Q: What does DFT-LDA give for Be-substituted polar orthorhombic HfO2 with Be on 3.12% of cation sites and 1.56% of the O sites vacant to compensate it (film orientation (001), biaxial strain +2%, one Hf31BeO63 SQS, switching path: uniform, via Pbcm, oxygen through the cation planes) (remark: the same calculation in r2SCAN+rVV10 missed its lab check; real films switch at far lower fields)?
A: The intrinsic coercive field from the maximum slope of the switching path, forward is 26.8 MV/cm and the intrinsic E_c from the steepest slope of the path (backward) is 15.2 MV/cm.

Task: estimate the rev-vdW-DF2 result for the band of the O-H stretch of OH bonded to Hf (the highest in wavenumber of 3 such; one mode per cell) at the reacting site before the step Hf-O-H* + Hf(NMe2)4 → Hf-O-Hf(NMe2)3* + HNMe2 (earlier: HfCl4 binds at O-H and loses Cl as HCl, then H2O replaces the grafted group's Cl with OH, releasing HCl (three times)) on (101) surface of α-cristobalite SiO2 with 4.9 Q³ silanols/nm² (cell covering 1.6 square nanometres) (remark: such values missed their lab check in r2SCAN+rVV10).
Answer: wave number (harmonic) 3804 1/cm